Simulation summary

When the (11-21) surface of C40 TaSi2 (P6222) is calculated with r2SCAN, the surface energy is 2.10 J/m2.

We ran r2SCAN on YZrPd6 (0 0 1) (P4/mmm, #123) and found that its surface energy is 1.65 J/m2.

When RbGa3 (1 1 2) (I-4m2, #119) is calculated with r2SCAN+rVV10, the surface energy is 0.75 J/m2.

When Ba24Sr11ZrO36 (0 1 1) (Pmmm, #47) is calculated with r2SCAN, the surface energy is 0.38 J/m2.

When Mg3Ag4Sn (1 1 3) (P4/mmm, #123) is calculated with r2SCAN, the surface energy is 0.85 J/m2.

We ran r2SCAN on Ti2NbC3 (0 1 0) (Pnma, #62) and found that its surface energy is 1.65 J/m2.

When the (111) surface of ZrP2S7 (Fddd) is calculated with r2SCAN+rVV10, the surface energy is 0.24 J/m2.

When D1a MoNi4 (2 3 1) (no spin) is calculated with r2SCAN, the surface energy is 2.74 J/m2.

We ran r2SCAN+rVV10 on Sc5O7 (2 0 -1) (C2/m, #12) and found that its surface energy is 1.42 J/m2.

We ran PBEsol on C40 TiSi2 (22-43) and found that its surface energy is 2.04 J/m2.

We ran PBEsol on the (211) surface of ScB12 (Fm-3m) and found that its surface energy is 3.06 J/m2.

When beta-K2SO4-type Ba2SiO4 (0 1 1) is calculated with r2SCAN, the surface energy is 0.84 J/m2.

When Hf3Ni4As4 (1 1 0) (Immm, #71) (no spin) is calculated with r2SCAN, the surface energy is 0.90 J/m2.

When Y5Hf3N8 (01-12) (R-3m, #166) is calculated with r2SCAN, the surface energy is 1.35 J/m2.

When Ti2VO4 (0 1 1) (Fdd2, #43) is calculated with r2SCAN, the surface energy is 1.50 J/m2.

When the (100) surface of ScW2 (Fd-3m) is calculated with r2SCAN, the surface energy is 2.58 J/m2.

When Ti2Al (2 1 1) (I4/mcm, #140) is calculated with r2SCAN, the surface energy is 1.80 J/m2.

We ran r2SCAN on Nb2NiSi2 (3 1 -1) (C2/m, #12) (no spin) and found that its surface energy is 2.25 J/m2.

When ordered CdTe0.875Se0.125 (2 1 0) (F-43m, #216) is calculated with r2SCAN+rVV10, the surface energy is 0.57 J/m2.

We ran r2SCAN on the (10-11) surface of Li4Cu3Ni3Te2O16 (R32) and found that its surface energy is 1.03 J/m2.

We ran r2SCAN+rVV10 on the (001) surface of AgCuGa2Te2Se2 (C2) and found that its surface energy is 0.59 J/m2.

When VMnGa5 (1 3 0) (Cmmm, #65) is calculated with r2SCAN, the surface energy is 1.29 J/m2.

We ran r2SCAN on Ti2Mn3Ge (10-11) (P6_3/mmc, #194) and found that its surface energy is 1.99 J/m2.

When Sr5Ti2N6 (0 0 1) (P-1, #2) is calculated with r2SCAN, the surface energy is 0.71 J/m2.

We ran r2SCAN on ordered Cd0.8Zn0.2Te (11-20) (R3m, #160) and found that its surface energy is 0.26 J/m2.

We ran r2SCAN+rVV10 on Y2GaAs (1 0 1) (Cmcm, #63) and found that its surface energy is 1.11 J/m2.

We ran r2SCAN on Ag16In7SbB8S32 (2 1 1) (I-4, #82) and found that its surface energy is 0.42 J/m2.

We ran r2SCAN on ZrVMo (0 1 0) (Imma, #74) and found that its surface energy is 2.48 J/m2.

When the (100) surface of Ba2LaRuO6 (C2/m) is calculated with r2SCAN, the surface energy is 0.94 J/m2.

We ran r2SCAN on LuFe4B (11-23) (P6/mmm, #191) and found that its surface energy is 2.47 J/m2.

We ran r2SCAN+rVV10 on the (100) surface of Pd4Cu3Sb (P4/mmm) and found that its surface energy is 1.50 J/m2.

We ran r2SCAN on the (010) surface of Zr2TiC2 (C2/m) and found that its surface energy is 1.70 J/m2.